Calculated properties

hexagonal lanthanum(III) oxide, defect pair of Si on the La site and N on the O site (Si_La–N_O), charge +3, at a 4-fold site of O, C1 symmetry, local vibrational mode: the 3rd highest of 5, mainly a stretch of O-Si by r2SCAN (remark: its lab check passed, but had no case like this) => Δω_harm (²⁸Si→³⁰Si at defect Si) -9.6 cm⁻¹, ¹⁶O → ¹⁸O isotope shift of the harmonic frequency for an O atom 1.65 Å from the defect Si atom -34.7 cm⁻¹
zincblende zinc telluride, defect pair of N on the Te site and Al on the Zn site (N_Te–Al_Zn), charge 0, C3v symmetry, local vibrational mode: the 3rd highest of 4 found about its light atoms by r2SCAN (remark: further local modes may be missing) => ν_harm(¹⁵N) − ν_harm(¹⁴N) for isotopic substitution of the defect N -1.8 cm⁻¹
diamond-cubic Ge (Fd-3m), S on Ge's site next to interstitial O, at the measured lattice, charge +1, Cs symmetry, local vibrational mode: the 2nd highest of 3 by r2SCAN (remark: the cell may be too small) => harmonic wavenumber shift Δν on substituting ¹⁸O for ¹⁶O at the defect's oxygen site -15.0 cm⁻¹
HfO2 (Pca21), Si on Hf's site next to interstitial O, charge +1, C1 symmetry, local vibrational mode: the only one, mainly a stretch of O-O by r2SCAN (remark: its lab check passed, but had no case like this) => harmonic wavenumber shift Δν on substituting ¹⁸O for ¹⁶O at the defect's oxygen site -30.8 cm⁻¹, harmonic mode shift Δν upon ¹⁸O labeling of one ¹⁶O site 1.34 Å away from the defect O -29.2 cm⁻¹
2H-molybdenum(IV) sulfide, defect pair of N on the S site and F on the S site (N_S–F_S), 2H polytype, at the measured lattice, charge -1, Cs symmetry, local vibrational mode: the 2nd highest of 5 by r2SCAN => ν_harm(¹⁵N) − ν_harm(¹⁴N) for isotopic substitution of the defect N -18.4 cm⁻¹
w-aluminium nitride, defect pair of interstitial N and Zr on the Al site (N_i–Zr_Al), charge -2, Cs symmetry, local vibrational mode: the 3rd highest of 3, mostly of atoms other than the defect's N by r2SCAN => ν_harm(¹⁵N) − ν_harm(¹⁴N) for isotopic substitution of the defect N -2.1 cm⁻¹, ¹⁴N → ¹⁵N isotope shift of the harmonic frequency for an N atom 2.31 Å from the defect N atom -25.6 cm⁻¹
hafnium orthosilicate (I4_1/amd), defect pair of a missing Hf atom and a Si-on-Hf antisite defect (v_Hf–Si_Hf), charge -4, C2 symmetry, local vibrational mode: the highest of 3 found about its light atoms, in a phonon gap by r2SCAN (remark: its lab check passed, but had no case like this) => Δω_harm (²⁸Si→³⁰Si at defect Si) -6.8 cm⁻¹
zincblende gallium(III) arsenide (F-43m), N interstitial (N_i), charge +1, Cs symmetry, local vibrational mode: the 3rd highest of 3 by r2SCAN (remark: the structure may be metastable in r2SCAN; may lie within the host's longitudinal optical band) => ν_harm(¹⁵N) − ν_harm(¹⁴N) for isotopic substitution of the defect N -1.8 cm⁻¹